DFT results

compound	case	theory	remark	result
iron on the indium site near the interface of a-HfO₂ on a-In₃GaZn₂O₈	0.7 Å into the amorphous In3GaZn2O8 from interface 2, at a site bonded to 6 O, Fermi level at the VBM of amorphous In3GaZn2O8, against bcc Fe and tetragonal In	HISS	one site in one model; includes a wider rearrangement of the stack; not converged with the cell's size; a hybrid's energy for a metal is a doubtful reference; not checked against measurements	defect formation energy in charge state +2 -1.49 eV
Ge(100)-(2×1):H with one H on each dimer atom	etch step I(g) → I (on its neighbour Ge), with the surface's Ge-Ge (the named bond) parted, and Ge-H formed (the first reaction of I• near the Ge-Ge dimer bond of (*Ge)2(*GeH)GeI), in-plane supercell area: 1.28 nm2	rev-vdW-DF2//r2SCAN+rVV10	r2SCAN+rVV10 missed its lab check on barriers; a barrierless path may exist; another bond may react more easily; semilocal DFT tends to lower or remove radicals' barriers	Ea from the adsorbed state 0.21 eV